DFT results

We ran SevenNet-l3i5 (machine-learned potential) on the (110) surface of CaBiO2I (space group Cmcm) (15.7 Å film) and found that its surface energy is 0.54 J/m².
We ran HISS on the (10-10) surface of Ti6CuTe2 (space group P-62m) (12.2 Å film) (remark: doubtful: it includes the strain energy of another functional's geometry) and found that its surface energy is 1.58 J/m².
We ran HSE06 on the (11-20) surface plane of Pt2SnBi (space group P-6m2) (film thickness 10.6 Å) (remark: doubtful: it includes the strain energy of another functional's geometry) and found that its surface energy is 0.84 J/m².
When the (010) surface plane of BaLaAgS3 (space group P2_1/m) (film thickness 4.2 Å) is calculated with vdW-DF2 (remark: doubtful: it includes the strain energy of another functional's geometry), the surface energy is 0.51 J/m².